DFT results

[r2SCAN] ZnS (space group P63mc, hexagonal), wurtzite phase, under pure shear stress on the (0001) plane in the [1-100] direction: length of the most stretched Zn–S bond at 33.2% shear strain = 2.556 angstrom, length of the most stretched Zn–S bond at 35% shear strain = 2.665 angstrom